Compound, Symmetry, Theory, Result
Mg₂Ag₅Zn₅, C2/m, DFT-r2SCAN, width of hyperbolic range 0.00 eV; mean interband ε2 from 800 to 2500 nm 38
La₄GeAsI₂, P2/m, r2SCAN+rVV10, quadrupole coupling size (As) 23.3 MHz; highest NQR line (As) 11.7 MHz
CdHf(PO₄)₂, C2/m, DFT-r2SCAN, field gradient Vzz (P) -2.77 ×10²¹ V/m²; field gradient's asymmetry (P) 0.05
TmOs₂Si₂, I4/mmm, DFT-r2SCAN, permittivity at 633 nm (ε1) -0.54; permittivity at 633 nm (ε2) 7.4